Computed values

Calculations on Ir5Ni (P4/mmm) (under biaxial strain of +1% in the (110) plane) with hybrid DFT (HSE06) yield an atomic volume of 13.6 Å3/atom.